ZnSnO2 (P4mm, #99) was studied in rVV10, where its single-crystal elastic constant C11 equals 92.12 GPa, its single-crystal elastic constant C12 equals 85.74 GPa, its single-crystal elastic constant C13 equals 12.38 GPa, its single-crystal elastic constant C33 equals 20.41 GPa and its single-crystal elastic constant C44 equals -3.74 GPa. Within DFT-PBE, Ta2VC3 (Immm) is found to have a density of electronic states g(E) within roughly 0.2 eV on either side of the Fermi level of 0.425 states/eV per atom. Within DFT (LDA), KMgSb (P4/nmm) (-3% biaxial strain in the (110) plane) (remark: doubtful) is found to have a harmonic average of the effective mass of holes over crystal directions of 0.510 m0. Within DFT-PBE, WC (P6_3/mmc, #194) is found to have a lowest zone-center optical phonon frequency (negative if imaginary) of 159.8 cm^-1. Within DFT-PBEsol, Pt is found to have a single-crystal elastic constant C44 of 78.76 GPa. Experiment gives it a C44 of 76.5 GPa (single crystal, 300 K). Within PET-OMat-S+D3(BJ) (machine-learned potential), Ga8TeSe7 (P3m1, #156) is found to have a G_Hill of 17.79 GPa, a Hill-averaged Young's modulus of 44.70 GPa, a single-crystal elastic constant C11 of 86.14 GPa, a single-crystal elastic constant C12 of 24.48 GPa, a single-crystal elastic constant C13 of 10.51 GPa and a single-crystal elastic constant C33 of 38.12 GPa. Within DFT (r2SCAN), La2TiRuO6 (P4/mmm) (at 4 GPa) is found to have a unit-cell edge length a of 3.951 Å, a lattice parameter c of 7.736 Å, a ρ_calc of 7.187 g/cc, an average distance from each atom to its closest neighbor of 2.089 Å, a minimum first-shell distance around Ti of 1.878 Å and a longest Ti–X distance (X = first-shell neighbor) of 1.976 Å. cotunnite-type PbF2 ((010) in-plane biaxial strain of +1%, no out-of-plane cell relaxation) was studied in DFT-PBEsol, where its static k value equals 38.0. Measurements on unstrained PbF2 (fluorite, Fm-3m) find a static permittivity of 29 (single crystal, 298 K). Within DFT-PBE, Li3P (P6/mmm) is found to have an average electron effective mass of 0.40 m0. Within MACE-MPA-0 (machine-learned potential), Nb4CN3 (Imm2) (+1.2% uniaxial strain along [010]) is found to have an energy relative to the unstrained structure of 2.795 meV atom⁻¹ and a σ (uniaxial, tension positive) of 6.726 GPa. Within DFT (r2SCAN), beta-Co is found to have a B_0 of 213 GPa. Measurements on it find a bulk modulus of 187 GPa (fcc). Mo3Pt (Pm-3m, #221) was studied in DFT (LDA) (remark: doubtful), where its ⟨v_F⟩ equals 6.072 10⁵ m/s.